{"formula": "La2AlRhO6", "sg": "R-3", "case": "temperature: 300", "xc": "Boltzmann equation in r2SCAN", "isotropic average of the lattice thermal conductivity at 300 K at the r2SCAN level [W/m·K]": 2.84}
{"formula": "beta-tellurium trioxide", "case": "temperature: 300, bands: hse06, carriers: holes, doping: 19", "xc": "strained cells' levels (r2SCAN, without spin-orbit coupling)", "deformation potential constant for holes [eV]": 1.2}